First-principles data

LuAlSi (space group I41md) by DFT (r2SCAN) => volume 19.2 Å3/atom